Calculated properties

[r²SCAN+rVV10] a-SiO2 (4.1 OH/nm²), reaction O-H* + RuO4 → O-RuO3(OH)*, slab cell with a surface area of 1.45 nm² (remark: this method missed its lab check on barriers; one patch of a glass that a learned potential made; the slab has a lower form): activation energy from the adsorbed state = 1.28 eV, E_TS relative to the separated reactants = 0.64 eV
[ωB97M-V//r²SCAN+rVV10] a-Al2O3 (7.2 OH/nm²), reaction O-H* + Mo(NtBu)2(NMe2)2 → O-Mo(NtBu)2(NMe2)* + HNMe2 (Mo(NtBu)2(NMe2)2 = bis(tert-butylimido)bis(dimethylamido)molybdenum) at a full inhibitor layer of (dimethylamino)trimethylsilane (bound by SiMe3(NMe2) + H* → SiC3H9* + C2H7N; 2.7 per nm²), less one molecule per cell,, slab cell with a surface area of 1.11 nm² (remark: not checked against measurements; crowded by its periodic images; from a constrained structure, not a true saddle; one patch of a glass that a learned potential made; the slab has a lower form; the true top may be higher): activation energy from the adsorbed state = 0.76 eV
[rev-vdW-DF2//r²SCAN+rVV10] uncovered Al(111) surface, reaction HfCl4 → HfCl3* + Cl* (dissociative adsorption), lateral cell area of 1.10 nm² (remark: r2SCAN+rVV10 missed its lab check on barriers): activation barrier relative to the adsorbed state = 0.32 eV, E_TS relative to separated reactants = -0.55 eV, backward reaction barrier = 0.07 eV, max(E_j − E_i) over all states i and later states j of the reaction path = 0.32 eV
[r²SCAN+rVV10] Si(111) covered by 1 ML H (one per top Si atom), etch step (*Si)GeBr3 + H(g) → *Si• + GeHBr3(g) (H• breaking the last Ge-Si back bond, from the Ge side), A = 1.15 nm² per surface cell (remark: this method missed its lab check on barriers; its electronic state is in doubt; semilocal DFT tends to lower or remove radicals' barriers; the saddle covers only a later part of the step): activation energy referenced to the starting configuration of the path = 0.19 eV, overall barrier height with desorption, max(E_j − E_i) for state j after state i = 0.35 eV
[rev-vdW-DF2//r²SCAN+rVV10] AlN(0001) with 75% of the surface Al atoms bearing NH2 and 25% bearing NH3, reaction Mo(CO)6 → Mo(CO)5* + CO, slab cell with a surface area of 1.00 nm² (remark: r2SCAN+rVV10 missed its lab check on barriers; the polar slab has an unscreened field): activation energy from the adsorbed state = 1.43 eV, E_TS relative to the separated reactants = 1.09 eV
[RPBE//r²SCAN+rVV10] clean silicon (001) surface with a 2×1 reconstruction, reaction P (second layer) + Si (top layer) → P (top layer) + Si (second layer) (direct exchange between the top two layers; the two bonded atoms swap places directly, with no adatom or vacancy to help), lateral cell area of 2.36 nm² (remark: not checked against measurements; a bare dimer is flat rather than buckled in some state; its electronic state is in doubt): E_act = 1.29 eV
[HSE06-D3(BJ)//r²SCAN+rVV10] otherwise H-terminated 4H-SiC(000-1) with bilayer steps, reaction SiH3CH3(g) → SiH2CH3* + H* (dissociative adsorption) at two neighbouring atoms of a step's edge (bare Si and bare Si), lateral cell area of 2.62 nm² (remark: r2SCAN+rVV10 missed its lab check on barriers; a barrierless path may exist; a spin crossing wasn't calculated; its electronic state is in doubt): activation barrier relative to the adsorbed state = 0.03 eV, backward reaction barrier = 2.92 eV, max(E_j − E_i) over all states i and later states j of the reaction path = 0.03 eV
[rev-vdW-DF2//r²SCAN+rVV10] Cu2O(100) with bridging OH at an areal density of 5.6/nm², standing in for copper's native oxide, reaction butanal → butanal* (bound by its C and its O), slab cell with a surface area of 1.43 nm² (remark: r2SCAN+rVV10 missed its lab check on barriers): activation energy from the adsorbed state = 0.85 eV, E_TS relative to the separated reactants = 0.22 eV
[ωB97M-V//r²SCAN+rVV10 with a CCSD(T) cluster correction] H-covered Si(110) surface, apart from the reacting sites, reaction GeH3* → GeH* + H2(g) (elimination from an adsorbed fragment; the group's H leaves with one of its own H atoms) at two bonded surface atoms (Ge-GeH3 and Ge-H), lateral cell area of 1.25 nm² (remark: not checked against measurements; a higher saddle may lie on the way; the saddle covers only part of the step; the surface rearranged as it relaxed): E_act = 1.93 eV, reverse activation barrier measured from the adsorbed final state = 0.46 eV
[rev-vdW-DF2 on r²SCAN+rVV10 geometries] vitreous Zn2SiO4, reaction Si-O + H2O → Si-OH + H-O of one molecule with one Si-O bond, at the bond with the most stable TS found (remark: barely checked against measurements; a learned potential made the glass; probably about 0.2 eV too low, to judge by coupled cluster on molecules; the search is unsure in glasses with a metal; the molecule may have easier ways to react; includes the molecule's move from another atom, where it may react more easily): reaction barrier measured from the molecule's most stable state beside the bond = 0.73 eV
[HSE06-D3(BJ)//r²SCAN+rVV10 with a ωB97M-V cluster correction] β-Si3N4(0001) with 6.0 NH2 and 6.0 NH per nm², etch step (*N)2(*NH)Si(SH) + HF(g) + H2O(g) → (*N)2(*NH)SiF + H2O(g) + H2S(g) (HF replacing SH, with H2O as the proton's relay), 1.50 nm² cell (remark: r2SCAN+rVV10 missed its lab check on barriers; a barrierless path may exist; a higher saddle may lie on the way; a lower adsorbed state, with the proton already passed, may exist): activation barrier relative to the adsorbed reactants = 1.72 eV
[optB88-vdW//r²SCAN+rVV10] hydroxylated m-ZrO2(-111) with 4.5 bridging OH/nm², reaction Hf(MeCp)2Me2 → Hf(MeCp)2Me* + Me* (Hf(MeCp)2Me2 = dimethylbis(methylcyclopentadienyl)hafnium), slab cell with a surface area of 1.33 nm² (remark: r2SCAN+rVV10 missed its lab check on barriers): activation energy from the adsorbed state = 0.63 eV, E_TS relative to the separated reactants = -0.58 eV
[HSE06-D3(BJ)//r²SCAN+rVV10] adsorbate-free Si0.75Ge0.25(001)-(2×1), reaction SiH3CH3(g) → SiH2CH3* + H* (dissociative adsorption) at the two atoms of one dimer (bare Si and bare Si), lateral cell area of 2.41 nm² (remark: r2SCAN+rVV10 missed its lab check on barriers; one random arrangement of the alloy): activation barrier relative to the adsorbed state = 0.46 eV, E_TS relative to separated reactants = -0.35 eV, backward reaction barrier = 2.02 eV, max(E_j − E_i) over all states i and later states j of the reaction path = 0.46 eV
[r²SCAN on r²SCAN+rVV10 geometries] hydrogen-free silicon oxycarbide glass with 9 atomic percent carbon (simulated as Si42C10O64), reaction Si-C + NH3 → Si-NH2 + H-C of one molecule with one Si-C bond, at the bond with the most stable TS found (remark: barely checked against measurements; the glass is a bond-switching model; probably about 0.2 eV too low, to judge by coupled cluster on molecules): reaction barrier measured from the molecule's most stable state beside the bond = 0.96 eV
[HSE06-D3(BJ)//r²SCAN+rVV10] clean monoclinic HfO2(-111) surface, ligand transfer O* + PCl3 → O-PCl2* + Cl*, which hands Cl to a top Hf atom (originally bonded to 6 O), A = 1.31 nm² per surface cell (remark: not checked against measurements; the ligand ends on another atom): activation barrier relative to the adsorbed state = 0.08 eV, transition state energy with respect to the separated reactants = -1.18 eV, backward reaction barrier = 1.87 eV, largest cumulative energy rise between any state and a later one on the reaction pathway = 0.08 eV
[ωB97M-V//r²SCAN+rVV10] bare MgO(100), ligand transfer O* + NbF5 → O-NbF4* + F*, which hands F to a top Mg atom (originally bonded to 5 O), 1.41 nm² cell (remark: not checked against measurements; a higher saddle may lie on the way; a lower path may exist; the saddle may be that of another motion): activation barrier relative to the adsorbed state = 2.77 eV, transition state energy with respect to the separated reactants = -0.37 eV, backward reaction barrier = 0.09 eV
[r²SCAN+rVV10] bare Pt(111), reaction Hf(OtBu)4 → C16H35HfO4* + H* (by C-H scission; Hf(OtBu)4 = tetrakis(tert-butoxo)hafnium), 1.67 nm² cell (remark: this method missed its lab check on barriers; its electronic state is in doubt): activation energy from the adsorbed state = 0.67 eV, E_TS relative to the separated reactants = -2.12 eV
[optB88-vdW//r²SCAN+rVV10] clean (110) surface of molybdenum, reaction [C4H9O3P]H* + MoOCl4 → [C4H9O3P]MoOCl3* + HCl at a full inhibitor layer of butylphosphonic acid (bound by BuPO3H2 → PC4H10O3* + ½ H2; 5.9 per nm²), slab cell with a surface area of 1.54 nm² (remark: not checked against measurements; from a constrained structure, not a true saddle; its electronic state is in doubt; the adsorbed precursor is ionized, so this holds only at about one per cell): activation energy from the adsorbed state = 5.20 eV
[HSE06-D3(BJ)//r²SCAN+rVV10] a-Ta2O5 (4.7 OH/nm²), reaction Hf(NMe2)4 → Hf(NMe2)3* + NMe2* (Hf(NMe2)4 = tetrakis(dimethylamido)hafnium), slab cell with a surface area of 1.27 nm² (remark: r2SCAN+rVV10 missed its lab check on barriers; crowded by its periodic images; one patch of a glass that a learned potential made; the slab has a lower form): activation energy from the adsorbed state = 0.15 eV, E_TS relative to the separated reactants = -2.02 eV
[optB88-vdW//r²SCAN+rVV10] amorphous MoO3 with 4.1 OH per nm² (a model of molybdenum's native oxide), reaction O-H* + Ru(dmpd)2 → O-Ru(dmpd)* + Hdmpd (Ru(dmpd)2 = bis(2,4-dimethylpentadienyl)ruthenium), 1.46 nm² cell (remark: r2SCAN+rVV10 missed its lab check on barriers; a structure isn't fully relaxed; from a constrained structure, not a true saddle; includes a surface proton's move; its electronic state is in doubt; one patch of a glass that a learned potential made): activation energy from the adsorbed state = 1.54 eV
[optB88-vdW//r²SCAN+rVV10] clean TiN (100) facet, reaction MoF6 → MoF6* (between the inhibitors) at a full inhibitor layer of aniline (bound by aniline → C6H6N* + ½ H2; 4.5 per nm²), less one molecule per cell,, slab cell with a surface area of 1.78 nm² (remark: not checked against measurements; the adsorbed precursor is ionized, so this holds only at about one per cell; the top may be a constrained point on the way into the layer): activation energy from the adsorbed state = 0.06 eV
[rev-vdW-DF2//r²SCAN+rVV10] amorphous Si2N2O with 1.7 NH2, 3.4 OH and 3.4 NH per nm², reaction O-H* + SiHCl3 → O-SiHCl2* + HCl, 1.18 nm² cell (remark: r2SCAN+rVV10 missed its lab check on barriers; includes a surface proton's move; its edge-sharing tetrahedra may be unusually reactive; one patch of a glass that a learned potential made; the slab has a lower form): activation energy from the adsorbed state = 0.29 eV
[RPBE//r²SCAN+rVV10] Ge(111), with one Cl on each top Ge atom, etch step (*Ge)2GeCl2 + HCl(g) → (*Ge)GeCl3 + *GeH (HCl breaking the Ge-Ge back bond; once the site has reacted with 1 HCl), 1.25 nm² cell (remark: r2SCAN+rVV10 missed its lab check on barriers; a barrierless path may exist; a higher saddle may lie on the way; includes the strain of a crowded layer; other bonds change too; the saddle covers only a later part of the step): activation barrier relative to the adsorbed state = 0.93 eV, transition state energy with respect to the separated reactants = 0.97 eV, largest cumulative energy rise between any state and a later one on the reaction pathway = 0.97 eV
[rev-vdW-DF2//r²SCAN+rVV10] clean Si(001)-2×1, reaction Sn (adatom) + Si (top layer) → Sn (top layer) + Si (adatom) (an adatom's exchange into the top layer), 2.36 nm² cell (remark: not checked against measurements; a bare dimer is flat rather than buckled in some state; a structure isn't fully relaxed; its electronic state is in doubt): E_act = 1.21 eV, backward reaction barrier = 0.98 eV, max(E_j − E_i) over all states i and later states j of the reaction path = 1.21 eV
[RPBE//r²SCAN+rVV10] clean (0001) surface of cobalt, reaction HfCp(NMe2)3 → C11H22HfN3* + H* (by C-H scission; HfCp(NMe2)3 = (cyclopentadienyl)tris(dimethylamido)hafnium), slab cell with a surface area of 0.84 nm² (remark: r2SCAN+rVV10 missed its lab check on barriers; crowded by its periodic images): activation energy from the adsorbed state = -0.61 eV, E_TS relative to the separated reactants = 1.28 eV
[r²SCAN+rVV10] SiOₓ (amorphous, x = 1.5, cell formula Si44O66), reaction Si-Si + NH3 → Si-NH2 + H-Si of one molecule with one Si-Si bond, at one 2.34 Å bond picked as typical, with the attacked Si bonded to 2 O and 2 Si, and the leaving Si to 4 Si at angles of 96°, 97° and 104° to the bond (remark: barely checked against measurements; the glass is a bond-switching model; other bonds change too; probably about 0.2 eV too low, to judge by coupled cluster on molecules; the highest of 2 saddles; includes the molecule's move from another atom, where it may react more easily): reaction barrier measured from the molecule's most stable state beside the bond = 3.20 eV